Computed values

According to r2SCAN, CaNi6B4 (space group #164) has an orbital-resolved DOS at EF for Ca 3d (eV⁻¹ per Ca atom) of 0.14, an orbital-resolved DOS at EF for Ni 3d (eV⁻¹ per Ni atom) of 0.61 and an orbital-resolved DOS at EF for B 2p (eV⁻¹ per B atom) of 0.36.